compound; space group; system; method; mean distance to the nearest neighbour [Å]; distance between the film's outermost nuclei [Å]; shortest distance between two atoms [Å]
RbAuI₃; C2/m, #12; (100) slab, film 11.7 angstroms in thickness; r²SCAN; 2.851; 11.45; 2.591